Crystal & Space group & Case & Theory & Remark & Smallest-magnitude principal value of the ¹¹⁵In hyperfine tensor [MHz] & Principal ¹¹⁵In hyperfine coupling constant of intermediate magnitude [MHz] & Principal ¹¹⁵In hyperfine coupling constant of largest magnitude [MHz] \\
\hline
c-In$_{2}$O$_{3}$ & - & titanium–oxygen complex (Ti$_\text{In}$–O$_\text{i}$), charge 0, spin 1/2, on the In site with 6 O at a mean 2.19 Å, about C1 symmetry, nucleus: In with 6 O at 2.12 to 2.20 Å, 3.76 Å from the atom with the most spin & HSE06 hybrid DFT & this charge is never the stable one; the isotropic part lacks core polarization & -43.2 & -48.9 & -49.4 \\
InGaZnO4 & P2/m & interstitial O, Ga and Zn ordered in rows, charge -1, spin 1/2, about Cs symmetry, nucleus: In with 7 O at 2.17 to 2.36 Å, 3.94 Å from the atom with the most spin & HSE06 hybrid DFT & this charge is never the stable one; the state is in doubt; the isotropic part lacks core polarization & -77.6 & -83.4 & -84.7 \\